[r²SCAN] PdYF7 (P2_1/c): electrons per atom (filled shells, Y 4d) = 0.9, band centre from the valence band top (filled shells, Y 4d) = -3.16 eV, electrons per atom (filled shells, Pd 4d) = 7.5, band centre from the valence band top (filled shells, Pd 4d) = -3.41 eV, electrons per atom (filled shells, F 2p) = 5.5, band centre from the valence band top (filled shells, F 2p) = -2.53 eV
[r²SCAN] FrCuF3 (P4/mbm): electrons per atom (filled shells, Cu 3d) = 9.1, band centre from the valence band top (filled shells, Cu 3d) = -1.44 eV, electrons per atom (filled shells, F 2p) = 5.7, band centre from the valence band top (filled shells, F 2p) = -2.80 eV
[r²SCAN] PdZrMgSc (P4mm): electrons per atom (filled shells, Sc 3d) = 1.8, band centre from the Fermi level (filled shells, Sc 3d) = -1.41 eV, electrons per atom (filled shells, Zr 4d) = 3.3, band centre from the Fermi level (filled shells, Zr 4d) = -0.95 eV, electrons per atom (filled shells, Pd 4d) = 9.5, band centre from the Fermi level (filled shells, Pd 4d) = -3.44 eV
[r²SCAN] Sr4Sb6O19 (I23): electrons per atom (filled shells, Sb 5s) = 0.7, band centre from the valence band top (filled shells, Sb 5s) = -8.58 eV, electrons per atom (filled shells, Sb 5p) = 1.1, band centre from the valence band top (filled shells, Sb 5p) = -5.11 eV, electrons per atom (filled shells, O 2p) = 5.1, band centre from the valence band top (filled shells, O 2p) = -2.70 eV
[r²SCAN] Gd3AcV4O16 (C222): electrons per atom (filled shells, Ac 5f) = 0.4, band centre from the valence band top (filled shells, Ac 5f) = -1.72 eV, electrons per atom (filled shells, V 3d) = 2.9, band centre from the valence band top (filled shells, V 3d) = -2.88 eV, electrons per atom (filled shells, O 2p) = 4.8, band centre from the valence band top (filled shells, O 2p) = -1.83 eV
[r²SCAN] SnGaAu2Ba (I-4m2): electrons per atom (filled shells, Ga 4p) = 2.3, band centre from the Fermi level (filled shells, Ga 4p) = -3.05 eV, electrons per atom (filled shells, Sn 5s) = 1.6, band centre from the Fermi level (filled shells, Sn 5s) = -7.28 eV, electrons per atom (filled shells, Sn 5p) = 3.0, band centre from the Fermi level (filled shells, Sn 5p) = -3.07 eV
[r2SCAN+rVV10] C5H4O2S3 (P2_1/c): electrons per atom (filled shells, C 2p) = 2.4, band centre from the valence band top (filled shells, C 2p) = -6.18 eV, electrons per atom (filled shells, H 1s) = 0.6, band centre from the valence band top (filled shells, H 1s) = -6.13 eV, electrons per atom (filled shells, O 2p) = 4.0, band centre from the valence band top (filled shells, O 2p) = -5.49 eV
[r²SCAN] LaScGe2 (Pnma): electrons per atom (filled shells, Ge 4s) = 1.4, band centre from the Fermi level (filled shells, Ge 4s) = -8.78 eV, electrons per atom (filled shells, Ge 4p) = 2.9, band centre from the Fermi level (filled shells, Ge 4p) = -2.78 eV
[r²SCAN] TmAl3 (Pm-3m): electrons per atom (filled shells, Tm 5d) = 2.8, band centre from the Fermi level (filled shells, Tm 5d) = -2.61 eV, electrons per atom (filled shells, Al 3p) = 2.0, band centre from the Fermi level (filled shells, Al 3p) = -3.41 eV
[r2SCAN+rVV10] C14H18O2 (P-1): electrons per atom (filled shells, C 2p) = 2.9, band centre from the valence band top (filled shells, C 2p) = -4.59 eV, electrons per atom (filled shells, H 1s) = 0.7, band centre from the valence band top (filled shells, H 1s) = -4.99 eV, electrons per atom (filled shells, O 2p) = 4.7, band centre from the valence band top (filled shells, O 2p) = -3.70 eV
[r²SCAN] MgHfRuRh (F-43m): electrons per atom (filled shells, Hf 5d) = 2.9, band centre from the Fermi level (filled shells, Hf 5d) = -2.57 eV, electrons per atom (filled shells, Ru 4d) = 7.7, band centre from the Fermi level (filled shells, Ru 4d) = -1.76 eV, electrons per atom (filled shells, Rh 4d) = 8.5, band centre from the Fermi level (filled shells, Rh 4d) = -2.57 eV
[r²SCAN] ordered In0.75Al0.25N (Cm): electrons per atom (filled shells, N 2p) = 4.3, band centre from the valence band top (filled shells, N 2p) = -2.41 eV
[r²SCAN] Ga2MgY2 (P4/mbm): electrons per atom (filled shells, Y 4d) = 2.1, band centre from the Fermi level (filled shells, Y 4d) = -1.54 eV, electrons per atom (filled shells, Ga 4s) = 1.2, band centre from the Fermi level (filled shells, Ga 4s) = -6.20 eV, electrons per atom (filled shells, Ga 4p) = 2.6, band centre from the Fermi level (filled shells, Ga 4p) = -1.75 eV
[r²SCAN] In2TiZr2 (C2/m): electrons per atom (filled shells, In 5p) = 2.4, band centre from the Fermi level (filled shells, In 5p) = -2.49 eV
[r²SCAN] HgYbK2F6 (C2): electrons per atom (filled shells, Hg 5d) = 10, band centre from the Fermi level (filled shells, Hg 5d) = -5.95 eV, electrons per atom (filled shells, F 2p) = 5.7, band centre from the Fermi level (filled shells, F 2p) = -4.62 eV
[r²SCAN] Cu2PdTi2 (P4/nmm): electrons per atom (filled shells, Ti 3d) = 2.9, band centre from the Fermi level (filled shells, Ti 3d) = -1.84 eV, electrons per atom (filled shells, Pd 4d) = 9.2, band centre from the Fermi level (filled shells, Pd 4d) = -3.89 eV, electrons per atom (filled shells, Cu 3d) = 9.7, band centre from the Fermi level (filled shells, Cu 3d) = -3.42 eV
[r²SCAN] Pa3CeK4O12 (Im-3m): electrons per atom (filled shells, K 3p) = 6.0, band centre from the Fermi level (filled shells, K 3p) = -11.91 eV, electrons per atom (filled shells, Ce 5d) = 1.4, band centre from the Fermi level (filled shells, Ce 5d) = -2.37 eV, electrons per atom (filled shells, Ce 4f) = 0.9, band centre from the Fermi level (filled shells, Ce 4f) = -1.03 eV
[r²SCAN] RhMnCaAs2 (I-4m2): electrons per atom (filled shells, Mn 3d) = 5.6, band centre from the Fermi level (filled shells, Mn 3d) = -3.16 eV, electrons per atom (filled shells, Rh 4d) = 8.4, band centre from the Fermi level (filled shells, Rh 4d) = -2.91 eV, electrons per atom (filled shells, As 4s) = 1.7, band centre from the Fermi level (filled shells, As 4s) = -11.80 eV
[r²SCAN] IrRhY2Si2 (Pmc2_1): electrons per atom (filled shells, Y 4d) = 2.1, band centre from the Fermi level (filled shells, Y 4d) = -2.70 eV, electrons per atom (filled shells, Rh 4d) = 8.4, band centre from the Fermi level (filled shells, Rh 4d) = -2.91 eV, electrons per atom (filled shells, Ir 5d) = 8.0, band centre from the Fermi level (filled shells, Ir 5d) = -3.24 eV
[r²SCAN] La6PdZn5 (Cmmm): electrons per atom (filled shells, Zn 3d) = 9.9, band centre from the Fermi level (filled shells, Zn 3d) = -7.21 eV
[r2SCAN+rVV10] LaKS4 (P4/nbm): electrons per atom (filled shells, K 3p) = 6.0, band centre from the valence band top (filled shells, K 3p) = -13.52 eV, electrons per atom (filled shells, La 5d) = 1.8, electrons per atom (filled shells, La 4f) = 0.2, band centre from the valence band top (filled shells, La 4f) = -1.74 eV, electrons per atom (filled shells, S 3p) = 4.5
[r²SCAN] NiNbB (Cmcm): electrons per atom (filled shells, Nb 4d) = 4.2, band centre from the Fermi level (filled shells, Nb 4d) = -3.31 eV, electrons per atom (filled shells, Ni 3d) = 8.8, band centre from the Fermi level (filled shells, Ni 3d) = -1.98 eV, electrons per atom (filled shells, B 2p) = 2.5, band centre from the Fermi level (filled shells, B 2p) = -4.64 eV
[r²SCAN] Ga2Au2YLa (P-3m1): electrons per atom (filled shells, La 5d) = 2.0, band centre from the Fermi level (filled shells, La 5d) = -2.32 eV, electrons per atom (filled shells, La 4f) = 0.2, band centre from the Fermi level (filled shells, La 4f) = -1.61 eV, electrons per atom (filled shells, Y 4d) = 2.1, band centre from the Fermi level (filled shells, Y 4d) = -2.80 eV
[r²SCAN] TiCuNaS3 (Pnma): electrons per atom (filled shells, Cu 3d) = 9.6, band centre from the valence band top (filled shells, Cu 3d) = -2.83 eV, electrons per atom (filled shells, Ti 3d) = 2.6, band centre from the valence band top (filled shells, Ti 3d) = -3.33 eV, electrons per atom (filled shells, S 3p) = 4.8, band centre from the valence band top (filled shells, S 3p) = -3.41 eV